Computed values

- RhTe3 [Pnnm, orthorhombic]: r2SCAN net spin moment 0.0 Bohr magnetons per atom
- Mn3Mo2W2 [P6/mmm, hexagonal]: r2SCAN net spin moment 0.0 Bohr magnetons per atom
- F2Sr [P6_3mc, hexagonal]: r2SCAN net spin moment 0.0 Bohr magnetons per atom
- FeO2Tl [R-3c, rhombohedral]: r2SCAN+U net spin moment 0.0 Bohr magnetons per atom
- Au2MnZr [P4/mmm, tetragonal]: r2SCAN net spin moment 0.9 Bohr magnetons per atom
- Rb7Mn2I11 [Cc]: r2SCAN+U+rVV10 (remark: the magnetic order is undecided) net spin moment 0.0 Bohr magnetons per atom
- BiFe12O19 [Cmcm, orthorhombic]: r2SCAN+U net spin moment 0.6 Bohr magnetons per atom
- La3Rh2Sb3 [R-3m, rhombohedral]: r2SCAN (remark: the magnetic order is undecided) net spin moment 0.0 Bohr magnetons per atom
- AlFeGe2La [P3m1, trigonal]: r2SCAN net spin moment 0.0 Bohr magnetons per atom
- As4Ca3Ga3 [P2/m, monoclinic]: r2SCAN net spin moment 0.0 Bohr magnetons per atom
- AgGePd3 [Pbcm, orthorhombic]: r2SCAN net spin moment 0.0 Bohr magnetons per atom
- CsTe2Ti [R-3m, rhombohedral]: r2SCAN net spin moment 0.0 Bohr magnetons per atom
- CoGa6O [R-3m]: r2SCAN net spin moment 0.0 Bohr magnetons per atom
- Bi5Ni2ScY2 [R-3m, rhombohedral]: r2SCAN+rVV10 net spin moment 0.0 Bohr magnetons per atom
- Mn3Nb12W [Fm-3, cubic]: r2SCAN net spin moment 0.4 Bohr magnetons per atom
- Al4B4MgO16V3 [Pm, monoclinic]: r2SCAN+U net spin moment 0.0 Bohr magnetons per atom
- Fe2Ge [Pbcm]: r2SCAN+rVV10 net spin moment 1.6 Bohr magnetons per atom
- GaMn3SiTe6 [P31c, trigonal]: r2SCAN (remark: the magnetic order is undecided) net spin moment 0.0 Bohr magnetons per atom
- BeCl4Li2 [I-42m, tetragonal]: r2SCAN net spin moment 0.0 Bohr magnetons per atom
- Al2C3Nb [P6_3/mmc, hexagonal]: r2SCAN+rVV10 net spin moment 0.0 Bohr magnetons per atom
- LaN4ScSr3 [C2/c, monoclinic]: r2SCAN net spin moment 0.0 Bohr magnetons per atom
- Nb2O5Ru [P-1, triclinic]: r2SCAN (remark: the magnetic order is undecided) net spin moment 0.0 Bohr magnetons per atom
- C2Mn7V [P4/mmm, tetragonal]: r2SCAN net spin moment 0.9 Bohr magnetons per atom
- CoLiMn3O8 [P2_13, cubic]: r2SCAN+U net spin moment 0.7 Bohr magnetons per atom
- GeInNi [Pnma, orthorhombic]: r2SCAN net spin moment 0.0 Bohr magnetons per atom
- Be2CON2 [Pmn21]: r2SCAN+rVV10 net spin moment 0.0 Bohr magnetons per atom
- WAl2As4 [Cm]: r2SCAN+rVV10 net spin moment 0.0 Bohr magnetons per atom
- As3KMn4 [P4/mmm, tetragonal]: r2SCAN net spin moment 0.0 Bohr magnetons per atom
- N5Sc2TaZr [P6_3/mmc, hexagonal]: r2SCAN net spin moment 0.0 Bohr magnetons per atom
- BaMnCrO6 [P21/m]: r2SCAN+U (remark: the magnetic order is undecided) net spin moment 0.3 Bohr magnetons per atom
- Mo2N4Zn3 [P6_3mc, hexagonal]: r2SCAN net spin moment 0.0 Bohr magnetons per atom
- Fe2S7Zr [Amm2, orthorhombic]: r2SCAN+rVV10 net spin moment 0.0 Bohr magnetons per atom